the gas-phase protolysis Ru(C2H5)Cp(CO)2 + CH3SH → Ru(C2H5)(CH3S)(CO)2 + CpH; PW6B95-D3(BJ)//ωB97X-D3(BJ) (remark: the same calculation in ωB97M-V missed its lab check on activation energies; the saddle lies below the separated products; part of the path wasn't followed, so the barrier may be higher); activation enthalpy at 298 K (from separated reactants, singlet path): 112.9 kJ/mol
the gas-phase protolysis Rh(CH3O)F5 + CH3OH → Rh(CH3O)2F4 + HF; ωB97M-V//ωB97X-D3(BJ) (remark: this method missed its lab check on activation energies; spin-contaminated; a ground state's spin is unsure); activation enthalpy at 298 K (from separated reactants, quartet path): -27.4 kJ/mol
gas-phase ligand exchange NbH3Cp2 + SiH2Cl2 → NbH2Cp2Cl + SiH3Cl; PBE0-D3(BJ)//ωB97X-D3(BJ) (remark: not checked against measurements; part of the path wasn't followed, so the barrier may be higher); activation enthalpy at 298 K (from separated reactants, singlet path): 88.2 kJ/mol
gas-phase reaction TiClI3 + HCl → TiCl2I2 + HI; ωB97M-V//ωB97X-D3(BJ) (remark: this method missed its lab check on activation energies); activation enthalpy at 298 K (from separated reactants, singlet path): 57.9 kJ/mol